First-principles data

PET-OMat-S (machine-learned potential) gives PdCo2Si6 (P-3m1) a polycrystalline shear modulus in the Voigt-Reuss-Hill approximation of 45.94 GPa, an E_Hill of 124.3 GPa, an elastic modulus C11 of 206.7 GPa, an elastic modulus C12 of 108.8 GPa, an elastic modulus C13 of 113.9 GPa and an elastic modulus C33 of 179.2 GPa. PBEsol predicts that ordered CdSe0.2Te0.8 (I4/mmm) has a V/N of 26.2 Å³/atom. PBE+D3(BJ) predicts that Zr4S5Te3 (Pm) has a calculated density of 5.078 g cm⁻³, a ⟨dNN⟩ of 2.629 Å, an a-axis lattice constant of 6.439 Å, a unit-cell edge length b of 3.713 Å, a c of 12.43 Å and an angle between the a and c axes of the conventional cell of 92.02 deg. PBE predicts that ordered Sn0.1Ge0.1Si0.8 (R3m) has a formation enthalpy of 0.08 eV atom⁻¹.